r2SCAN-D4//ωB97X-D3(BJ) gives the gas-phase dissociative electron attachment e⁻ + AsH2(OEt) → AsH2 + OEt⁻ (remark: not checked against measurements) a thermodynamic energy threshold E_thr at 0 K of 1.09 eV.
r2SCAN+rVV10 predicts that the reaction [C4H12NSi]* + CoCp(CO)2 → [C4H12NSi]Co(C5H5)(CO)* + CO (CoCp(CO)2 = dicarbonyl(cyclopentadienyl)cobalt) at a full inhibitor layer of bis(dimethylamino)dimethylsilane (bound by SiMe2(NMe2)2 + H* → SiC4H12N* + C2H7N; 0.7 per nm²) on methyl-functionalized amorphous SiO₂ (model of SiOCH) with 2.8 Si-CH₃/nm² and 1.4 OH/nm² (1.45 nm² cell) (remark: not checked against measurements; one patch of a glass that a learned potential made; the slab may have a lower form) has a transition-state level, with the zero of energy at the separated reactants of 1.21 eV, an activation energy Ea referenced to the adsorbed state of 1.77 eV, a reaction energy from the separated reactants to the adsorbed products of 1.16 eV and an overall reaction energy, separated reactants to separated products of 1.19 eV.
binary-encounter-Bethe (BEB) theory on Hartree-Fock orbitals with an ωB97M-V threshold predicts that gaseous ZrH2F (name: fluorodihydridozirconium) (remark: not checked against measurements; Hartree-Fock's electronic state may differ from DFT's) has a Maxwellian-averaged ionization rate coefficient at an electron temperature of 2 eV of 3.8e-16 m³/s, a Maxwellian-averaged ionization rate coefficient at an electron temperature of 3 eV of 2.3e-15 m³/s, a Maxwellian-averaged ionization rate coefficient at an electron temperature of 5 eV of 1.2e-14 m³/s and a Maxwellian-averaged ionization rate coefficient at an electron temperature of 10 eV of 5.3e-14 m³/s.
transition-state theory on PBEsol gives a single Mo adatom at a close-packed step, with Ti in every second site of its edge, of Mo(110) (remark: the same calculation in r2SCAN+rVV10 missed its lab check on barriers; the adatom is metastable, as it's lower once it enters or rearranges the surface; the added element's arrangement is assumed) an edge-diffusion jump rate per path along the base of the step at 25 °C of 0.83 s⁻¹, an edge-diffusion jump rate per path along the base of the step at 100 °C of 270 s⁻¹, an edge-diffusion jump rate per path along the base of the step at 250 °C of 190000 s⁻¹ and an edge-diffusion jump rate per path along the base of the step at 400 °C of 7.5e+06 s⁻¹.
HSE06 ΔSCF gives a Si atom (bonded to 4 O at 1.58 to 1.81 Å; 2.8 Å from the defect's centre; 0.4 Å into the amorphous SiO2 from the interface) at an O vacancy (charge +2; 1.7 Å into the amorphous SiO2 from the interface) in a stack of amorphous Al2O3 on amorphous SiO2 (remark: atoms' shifts narrowly missed their lab check; one small model of the interface; atoms move off their sites; not converged with the cell's size; the frozen core made Si's shifts 12% too large in test molecules) a ΔBE (Si 2p, same atom, with defect minus without) of 1.52 eV.
LDA + Kubo-Greenwood on PBEsol geometries gives Rh₆₅Al₃₅ (amorphous) (melt-quenched, atoms at rest) (remark: the same calculation in r2SCAN missed its lab check on glasses; a learned potential made the glass) a resistivity at 0 K of 134 uOhm cm.
PBE0-D3(BJ)//ωB97X-D3(BJ) gives dissociative electron capture by gaseous HOCH₂CH₂OH to form the CH₂CH₂OH⁻ anion and neutral OH (parent molecule: ethylene glycol) (remark: not checked against measurements) a thermodynamic energy threshold E_thr at 0 K of 3.42 eV.
RPBE predicts that Si₂Ti (space group Fddd, no. 70) (C54 structure, axes b < a < c, in tension along [001], other stresses relaxed) (remark: past the first instability in r2SCAN) has a tensile Cauchy stress σ at a strain of 10% of 22.7 GPa, a tensile Cauchy stress σ at a strain of 12.5% of 24.6 GPa, a tensile Cauchy stress σ at a strain of 15% of 26.1 GPa, a tensile Cauchy stress σ at a strain of 17.5% of 27.3 GPa, a tensile Cauchy stress σ at a strain of 20% of 28.0 GPa and a tensile Cauchy stress σ at a strain of 22.5% of 28.0 GPa.
r2SCAN+rVV10 gives the band of the antisymmetric Si-H stretch of SiH3 bonded to Si (one mode per cell) at the reacting site after the step Si2H6(g) → Si2H5* + H* (at neighbouring atoms of two dimers in one row (bare Ge and bare Ge)) on clean (2 × 1) Ge(001) surface (2.6 nm² cell) (remark: not checked against measurements; this method's intensities are noisy on Si and Ge, and weak ones by twofold or more; the product may have lower forms) an out-of-plane IR intensity per cell of 54 km/mol.
HSE06 on r2SCAN geometries gives the 3C polytype of SiC (F-43m) in which arsenic substitutes for 1.56% of the carbon atoms (7.6×10²⁰ dopants per cm³) (periodic array of neutral dopants, at the undoped r2SCAN lattice, no spin-orbit coupling) (remark: this method missed its lab check; the Fermi level is uncertain) a Fermi energy measured from the top of the valence band of 2.508 eV.
optB88-vdW//PBE0-D3(BJ) gives the gas-phase reaction Rh(hfac)(CO)2 → Rh(CO)2 + hfac (hfac: hexafluoroacetylacetonate) (remark: not checked against measurements) an enthalpy of reaction at 298 K of 429.5 kJ mol⁻¹.
r2SCAN+rVV10 predicts that polar orthorhombic (Pca21) Hf0.5Zr0.5O2 with Al on 6.25% of the cation sites and compensating vacancies on 1.56% of the O sites ((111) film at +1% biaxial strain, one quasi-random Hf15Zr15Al2O63 cell) has a cell volume per cation of 33.53 Å3, an avg. polar displacement of anions vs. ideal fluorite lattice sites of 0.230 Å and a mean in-plane stress (tensile positive) of 2.7 GPa.